| Formula | Symmetry | System | Functional | Result |
|---|---|---|---|---|
| NaTlFe₂S₄ | C2 | - | PBEsol | length of lattice vector a 6.914 Å; b 10.49 Å; lattice parameter c 5.099 Å; mass per unit volume 4.618 g/cm3; average nearest-neighbor distance ⟨dNN⟩ 2.378 Å; angle β between the conventional lattice vectors a and c 114.7 degrees |
| Cu2ZnSiS4 | Pmn21 | at 5 GPa | r2SCAN+D3(BJ)-ATM | mean electronic dielectric constant ε∞ 6.779; directionally averaged long-wavelength refractive index 2.604 |
| SrPtAs₂O₈ | C2/m | - | TPSSh | computed direct band gap 2.883 eV |
| LaZn₃Si | Fmm2 | - | r2SCAN | length of lattice vector a 5.930 Å; b 5.949 Å; lattice parameter c 10.63 Å; mass per unit volume 6.435 g/cm3; average nearest-neighbor distance ⟨dNN⟩ 2.628 Å; mean interatomic distance between zinc and its 4 nearest neighbouring atoms 2.530 Å |
| Li₂PbGeS₄ | I4̄2m | +2.4% uniaxial strain along [001] | PBEsol | volume per atom 20.5 Å^3/atom |
| half-Heusler NbRuSb | F4̄3m | - | PBEsol | computed bandgap 0.32 eV |
| KMg₄Sb₃ | R3̄m | - | r2SCAN | E_f -0.59 eV/atom |
| niobium diphosphide (NbP₂) | C2/m | +1.2% uniaxial strain along [010] | r2SCAN | strain energy Es 1.741 meV per atom; tension-positive uniaxial stress 2.774 GPa |
| Cs₆OTe₂ | P3̄m1 | - | HSE06 | computed bandgap 2.61 eV |
| wurtzite cadmium oxide | P6₃mc | started as Cmc21 | SevenNet-0 (machine-learned potential) | energy relative to wurtzite 0.000 meV per atom |
| beta-molybdenum disilicide | - | +1.2% biaxial strain in the (10-10) plane | B1WC | computed bandgap 0.75 eV |
| yttrium indium oxide (YInO₃) | Pnma | +1.5% shear strain between [001] and [010] | HSE06 | computed direct band gap 4.293 eV |